With RPBE ΔSCF on r2SCAN+rVV10 geometries, we obtain for a C atom (bonded to 2 H and 2 C) of intact adsorbed Si(nPr)Cl3 on clean Ru(0001) (coverage 0.99 × 10¹⁴ cm⁻²) (remark: its lab check passed, but had no case like this; at best metastable, as a reacted form is lower) a C 1s binding energy (referenced to the Fermi level, calibrated to one measured line) of 285.00 eV.
Calculations on a C atom (bonded to 3 H and N; one of 6 alike) of intact adsorbed HfCp(NMe2)3 on amorphous HfO2 with 6.7 OH per nm² (coverage 0.84 per nm²) with PBEsol ΔSCF on r2SCAN+rVV10 geometries (remark: its lab check passed, but had no case like this; one small patch, and a learned potential made the glass; at best metastable, as a reacted form is lower; a bond of the surface opens) yield a C 1s BE (vs. E_vac of the adsorbate-free surface, one-point calibration to experiment) of 290.14 eV.
Calculations on a C atom (in C5H5; bonded to H and 2 C, and to W of the surface; C-C 1.47 to 1.48 Å, C-surface W 2.37 Å; one of 2 alike) of the adsorbed product of the step RuCp2 → Ru(C5H5)* + C5H5* on clean W(110) (coverage 0.88 × 10¹⁴ cm⁻²) with r2SCAN ΔSCF on r2SCAN+rVV10 geometries (remark: its lab check passed, but had no case like this; the product may have lower forms) yield a C 1s binding energy (referenced to the Fermi level, calibrated to one measured line) of 284.17 eV.
Calculations on a C atom (in C4H10AlO4; bonded to 3 H and C; one of 2 alike) of the adsorbed product of the step O-AlMe(OiPr)* + O3 → O-Al(OiPr)(CH2-OOOH)* (earlier: AlMe2(OiPr) monomer binds at O-H and loses Me as CH4) on α-cristobalite SiO2(101) with 4.9 single silanols per nm² (coverage 0.61 per nm²) with r2SCAN ΔSCF on r2SCAN+rVV10 geometries (remark: its lab check passed, but had no case like this; the product may have lower forms) yield a C 1s BE (vs. E_vac of the adsorbate-free surface, one-point calibration to experiment) of 289.97 eV.
With HSE06 ΔSCF on r2SCAN+rVV10 geometries, we obtain for a C atom (in C4H10Al; bonded to 3 H and C; C-C 1.54 Å) of reacted AlEt3 (split into C4H10Al (on O) and C2H5 (on Ga)) on a-InGaZnO4 (6.9 OH/nm²) (coverage 0.86 × 10¹⁴ cm⁻²) (remark: its lab check passed, but had no case like this; one small patch, and a learned potential made the glass; the surface is metastable, as it has a lower form; other products may be lower) a C 1s BE (vs. E_vac of the adsorbate-free surface, one-point calibration to experiment) of 289.96 eV.
With HSE06 ΔSCF on r2SCAN+rVV10 geometries, we obtain for a C atom (in C3H8N; bonded to 3 H and N) of the adsorbed product of the step Hf(NEtMe)4 → Hf(NEtMe)3* + NEtMe* on clean Ge(100)-p(2×2) surface with asymmetric dimers (coverage 0.78 × 10¹⁴ cm⁻²) (remark: its lab check passed, but had no case like this; the product may have lower forms) a C 1s BE (vs. E_vac of the adsorbate-free surface, one-point calibration to experiment) of 290.13 eV.
With RPBE ΔSCF on r2SCAN+rVV10 geometries, we obtain for a C atom (bonded to 3 H and Si; C-Si 1.89 Å) of intact adsorbed SiMe3(NHSiMe3) on clean Rh(111) (coverage 1.01 × 10¹⁴ cm⁻²) (remark: its lab check passed, but had no case like this; at best metastable, as a reacted form is lower) a C 1s binding energy (referenced to the Fermi level, calibrated to one measured line) of 283.33 eV.
Calculations on a C atom (in C5H9N2, which has no bond to the surface; bonded to 3 H and N; one of 2 alike) of reacted 1,3-dimethylimidazol-2-ylidene (turned into C5H9N2 (with H from the slab, with no bond to the surface)) on 4H-SiC(0001), with one OH on each top Si atom (coverage 1.02 per nm²) with HSE06 ΔSCF on r2SCAN+rVV10 geometries (remark: an idealized termination; other products may be lower) yield a C 1s BE (vs. E_vac of the adsorbate-free surface, one-point calibration to experiment) of 292.38 eV and a carbon 1s core-electron binding energy shift (ΔCEBE) from the same level in the substrate of 4.52 eV.
Calculations on a C atom (bonded to 2 C and Si) of gaseous trimethoxy(phenyl)silane (SiPh(OMe)3) (isolated molecule) with HSE06 ΔSCF on r2SCAN+rVV10 geometries yield a C 1s XPS binding energy on the vacuum scale with single-line experimental calibration of 289.69 eV and a C 1s binding energy shift relative to C bonded to 4 H in gas-phase CH4 of -1.15 eV.
Calculations on a C atom (in C4H10Al; bonded to 3 H and C; one of 2 alike) of reacted AlEt3 (split into C4H10AlCl (with Cl from the slab, with no bond to the surface) and C2H5 (on Si)) on chlorine-passivated Si(100)-2×1 surface with a single Cl on every dimer atom (coverage 0.85 × 10¹⁴ cm⁻²) with PBEsol ΔSCF on r2SCAN+rVV10 geometries (remark: its lab check passed, but had no case like this; other products may be lower) yield a C 1s BE (vs. E_vac of the adsorbate-free surface, one-point calibration to experiment) of 289.43 eV.
Calculations on a C atom (bonded to 3 C and Zr; one of 2 alike) of gaseous methoxo(methyl)bis(methylcyclopentadienyl)zirconium (Zr(MeCp)2Me(OMe)) (free gas-phase molecule) with PBEsol ΔSCF on r2SCAN+rVV10 geometries (remark: its lab check passed, but lacked some of these elements) yield a C 1s XPS binding energy on the vacuum scale with single-line experimental calibration of 290.06 eV and a C 1s binding energy shift relative to C bonded to 4 H in gas-phase CH4 of -0.78 eV.
Calculations on a C atom (bonded to 3 H and C; C-C 1.50 Å; one of 2 alike) of gaseous (2,4-dimethylpentadienyl)(ethylcyclopentadienyl)ruthenium (Ru(EtCp)(dmpd)) (free gas-phase molecule) with HSE06 ΔSCF on r2SCAN+rVV10 geometries (remark: its lab check passed, but lacked some of these elements) yield a C 1s XPS binding energy on the vacuum scale with single-line experimental calibration of 290.29 eV and a C 1s binding energy shift relative to C bonded to 4 H in gas-phase CH4 of -0.55 eV.
With r2SCAN ΔSCF on r2SCAN+rVV10 geometries, we obtain for bare diamond(100), with symmetric dimers (2×1) a vacuum-referenced C 1s XPS binding energy of the interior component at a depth of roughly 3 Å (calibrated to a single measured peak) of 290.95 eV.
Calculations on a C atom (bonded to 2 H, O and C; one of 4 alike) of gaseous tetraethoxysilane (Si(OEt)4) (free gas-phase molecule) with r2SCAN ΔSCF on r2SCAN+rVV10 geometries yield a C 1s XPS binding energy on the vacuum scale with single-line experimental calibration of 292.00 eV, a C 1s binding energy shift relative to C bonded to 4 H in gas-phase CH4 of 1.16 eV, an initial-state C 1s chemical shift referenced to C bonded to 4 H atoms in the free CH4 molecule of 1.86 eV and a screening term in ΔE_B(C 1s) relative to C bound to 4 H in CH4(g) of -0.70 eV.
Calculations on a C atom (bonded to 3 H and C; one of 3 alike) of gaseous triethylaluminium (AlEt3) (free gas-phase molecule) with PBEsol ΔSCF on r2SCAN+rVV10 geometries (remark: its lab check passed, but lacked some of these elements) yield a C 1s XPS binding energy on the vacuum scale with single-line experimental calibration of 290.37 eV and a C 1s binding energy shift relative to C bonded to 4 H in gas-phase CH4 of -0.47 eV.
Calculations on a C atom (in C5H9O2; bonded to 3 H and C; one of 2 alike) of reacted acetylacetone (enol) (turned into C5H9O2 (with H from the slab, on Si)) on Si0.5Ge0.5(100)-(2×1), with one H on each dimer atom (coverage 0.82 per nm²) with HSE06 ΔSCF on r2SCAN+rVV10 geometries (remark: one random arrangement of the alloy; other products may be lower) yield a C 1s BE (vs. E_vac of the adsorbate-free surface, one-point calibration to experiment) of 289.23 eV.